First-principles data

crystal & space group & case & theory & remark & result \\
\hline
beta-Si3N4 & P63/m & Mg on Si's site next to Mg on Si's site & PBE0 & the host may rearrange around Mg_Si–Mg_Si(-1) & binding energy (positive if they attract) (Mg_Si(-1) + Mg_Si(0) → Mg_Si–Mg_Si(-1)) 1.24 eV \\
(20$\bar{1}$) Zr$_2$Bi$_5$O$_{12}$ surface & C2/m & top layer half a layer of Bi, then Bi and 2 O & r²SCAN & - & surface energy 0.51 J/m² \\
TaTi$_3$N$_4$ & Pm$\bar{3}$m & iron dissolved at low concentration & r²SCAN & it replaces Ta; with a chemical potential of -1.56 eV for the replaced atom & heat of solution from its element 0.29 eV \\
Na2BaMg(PO4)2 & P-3 & (0001) surface, ending in half a plane of Ba over O, from the bulk band edges & HSE & - & ionization potential 6.32 eV \\
(120) HgCu$_2$SiS$_4$ surface & Pmn2$_1$ & top layer Si, then CuS & r²SCAN & - & surface energy 0.42 J/m² \\
(011) WTa surface & Imma & top layer Ta, then W & r²SCAN & - & tensile surface stress averaged over directions 3.8 N/m \\
(100) SnZnRhRu surface & F$\bar{4}$3m & top layer half a layer of ZnSn, then RuRh & r²SCAN & - & tensile surface stress averaged over directions 1.6 N/m \\
ZnCd$_2$Te$_2$Se & Cmc2$_1$ & Li substitutional on Cd & HSE & - & transition level above valence band (0/-1) 0.06 eV; transition level below conduction band (0/-1) 1.69 eV \\
Zn2SnO4 & P4122 & interstitial Zn, in the growth that favours it most & r²SCAN with HSE06 band edges & further charges may be stable & formation energy with Fermi level in mid gap 0.00 eV \\
(120) SnAg$_2$GeS$_4$ surface & Pmn2$_1$ & top layer Sn, then AgS$_2$ and S & r²SCAN & - & surface energy 0.18 J/m² \\
(110) indium orthoniobate surface & C2/m & top layer O, then O and In & r²SCAN & - & surface energy 0.82 J/m² \\
Bi$_3$LaSe$_6$ & P2$_1$/m & Bi-on-Se antisite, 2e site, x = 0.57, y = 0.25, z = 0.4, in the growth limit that most favours the defect & r²SCAN+rVV10 with HSE06 band edges & further charges may be stable & formation energy with Fermi level at valence band top (charge +1) 1.23 eV; formation energy with Fermi level at valence band top (charge 0) 1.25 eV; formation energy with Fermi level at valence band top (charge -1) 1.66 eV \\
(001) lithium titanium oxyphosphate surface & Pnma & top layer half a layer of O, then Ti, O, P, O, Li$_2$O$_2$, O, P, O, Ti and 4 O, from the bulk band edges & r²SCAN & - & ionization potential 6.89 eV \\
gallium mononitride & - & Ge-F pair ($\mathrm{Ge_{Ga}}$–$\mathrm{F_{N}}$) & r²SCAN & - & binding energy (positive if they attract) (F_N(+2) + Ge_Ga(+1) → F_N–Ge_Ga(+3)) -1.48 eV; binding energy (positive if they attract) (F_N(0) + Ge_Ga(+1) → F_N–Ge_Ga(+1)) 0.98 eV \\
(11$\bar{2}$0) W$_2$Ba$_3$O$_9$ surface & R$\bar{3}$c & top layer Ba$_3$O$_2$, then O & r²SCAN & - & surface energy 0.62 J/m² \\
SnGeTe$_2$ & R3m & Ge vacancy, at the allowed chemical potentials that minimize its formation energy & r²SCAN+rVV10 with HSE06 band edges & Its formation energy is below zero at every Fermi level, so either the crystal takes up this defect in bulk, or a competing phase that would limit it isn't listed & formation energy with Fermi level at valence band top (charge 0) -0.19 eV; formation energy with Fermi level at valence band top (charge -1) -0.18 eV; formation energy with Fermi level at valence band top (charge -2) -0.16 eV \\
V$_2$RhS$_6$ & C2/m & - & r²SCAN+rVV10 & - & exfoliation energy 26.0 meV/Å²; exfoliation energy 77 meV/atom; layer states at Fermi level 0.34 per eV per atom; layer work function 6.00 eV; layer thickness between outermost nuclei 3.51 Å \\
(10$\bar{1}$0) PdBaNaH$_3$ surface & P6$_3$/mmc & top layer BaPdH, then 2 H, from the bulk band edges & r²SCAN & - & electron affinity 1.32 eV \\
(100) GaCs$_6$Sb$_3$ surface & P2$_1$/m & top layer Cs, then Cs and Cs & r²SCAN+rVV10 & - & surface energy 0.29 J/m² \\
barium zinc fluoride & Cmc2$_1$ & F vacancy, Wyckoff site 4a, x = 0, y = 0.47, z = 0.36 & r²SCAN with HSE06 band edges & - & zero phonon line (hole capture at charge -1) 4.74 eV; relaxation energy (hole capture at charge -1) 2.25 eV; mean phonon energy (hole capture at charge -1) 32 meV; lower bound on the Huang Rhys factor (hole capture at charge -1) 69.4; classical barrier to nonradiative capture (hole capture at charge -1) 0.69 eV; emission peak if radiative (hole capture at charge -1) 2.50 eV \\
vanadium trifluoride oxide & P2$_1$/c & F vacancy, 4e site (0.41, 0.61, 0.81), in equilibrium with the decomposition products of the host & r²SCAN+rVV10 with HSE06 band edges & further charges may be stable & formation energy with Fermi level in mid gap 0.90 eV \\
hexagonal GaMn$_3$ & - & tin dissolved at low concentration & r²SCAN & it replaces Ga; with a chemical potential of -0.61 eV for the replaced atom & heat of solution from its element 0.02 eV \\
potassium lanthanum sulfide & R$\bar{3}$m & N substitutional on S, at the allowed chemical potentials that minimize its formation energy & r²SCAN+rVV10 with HSE06 band edges & - & formation energy with Fermi level at valence band top (charge +2) -0.37 eV; formation energy with Fermi level at valence band top (charge +1) 0.55 eV; formation energy with Fermi level at valence band top (charge 0) 1.67 eV; formation energy with Fermi level at valence band top (charge -1) 2.93 eV \\
(110) Al$_4$BaSb$_2$O$_{12}$ surface & I4/m & top layer half a layer of Ba, then 3 O, from the bulk band edges & r²SCAN & - & electron affinity 1.57 eV \\
Mg3Nb6O11 & P-3m1 & interstitial H, in the growth that favours it most & r²SCAN with HSE06 band edges & further charges may be stable & formation energy with Fermi level in mid gap 0.20 eV \\
zircon-type holmium(III) arsenate & - & Cl substitutional on O & HSE & 4f levels left out & transition level above valence band (+1/-1) 3.63 eV; transition level below conduction band (+1/-1) 2.44 eV \\
B1 aluminium nitride & - & native Al interstitial & r²SCAN with HSE06 band edges & further charges may be stable & zero phonon line (hole capture at charge +2) 3.08 eV; relaxation energy (hole capture at charge +2) 1.56 eV; mean phonon energy (hole capture at charge +2) 65 meV; lower bound on the Huang Rhys factor (hole capture at charge +2) 24.1; classical barrier to nonradiative capture (hole capture at charge +2) 0.37 eV; emission peak if radiative (hole capture at charge +2) 1.52 eV \\
fresnoite (TiBa$_2$Si$_2$O$_8$) & - & O vacancy, Wyckoff site 2a, x = 0, y = 0, z = 0.78 & r²SCAN with HSE06 band edges & further charges may be stable & transition level above valence band (+2/+1) 3.96 eV; transition level below conduction band (+2/+1) 1.89 eV; transition level above valence band (+1/0) 4.88 eV; transition level below conduction band (+1/0) 0.96 eV \\
V$_{2.5}$Ti$_{1.5}$O$_7$ & P1 & randomly substituted solid solution & r²SCAN+U & - & mean sizes of spin moments in atomic spheres (Ti) 0.06 μB; mean sizes of spin moments in atomic spheres (V) 1.36 μB \\
Al$_8$SbAs$_7$ & F$\bar{4}$3m & interstitial H, at the allowed chemical potentials that minimize its formation energy & r²SCAN with HSE06 band edges & - & formation energy with Fermi level in mid gap 1.73 eV \\
α-quartz silicon(IV) oxide & P3$_2$21 & Ga-As pair ($\mathrm{Ga_{Si}}$–$\mathrm{As_{Si}}$) & PBE0 & - & binding energy (positive if they attract) (As_Si(+1) + Ga_Si(0) → As_Si–Ga_Si(+1)) 0.48 eV; binding energy (positive if they attract) (As_Si(+1) + Ga_Si(-1) → As_Si–Ga_Si(0)) 1.38 eV; binding energy (positive if they attract) (As_Si(-1) + Ga_Si(-1) → As_Si–Ga_Si(-2)) -0.84 eV \\
Ge4SeS3 & P-1 & N on S's site, site 2i at 0.21 0.69 0.15 & r²SCAN+rVV10 with HSE06 band edges & further charges may be stable & unpaired electrons (charge 0) 1; unpaired electrons (charge -1) 0.00 \\